DFT results

formula & space group & theory & energy of formation [eV per atom] \\
\hline
CoGaTaS$_{5}$ & P6$_{3}$mc & r2SCAN+rVV10 & -0.75 \\
CBi$_{2}$ & Pc & r2SCAN+rVV10 & 0.03 \\